Simulation summary

crystal	symmetry	case	theory	result
cubic Ni4 Rh1 Ti1	F-43m	-	r²SCAN	electronic DOS in a window of about ±0.4 eV centered on the Fermi energy 1.264 states/eV per atom; G_H 108.5 GPa; isotropic Young's modulus in the Voigt–Reuss–Hill (VRH) scheme 281.1 GPa; elastic constant C11 366.2 GPa; elastic constant C12 160.2 GPa; elastic constant C44 112.3 GPa
tetragonal Ag8 Bi2 In1 Sb1	P-4m2	2/2 superlattice	PBEsol	ΔE_f 0.04 eV per atom
orthorhombic ordered YSn0.5Ge0.5	Amm2	1/1 superlattice	LAK	electronic DOS in a window of about ±0.4 eV centered on the Fermi energy 0.463 states/eV per atom
AuCu2	Cmcm	-	HSE06	theoretical E_g 0.00 eV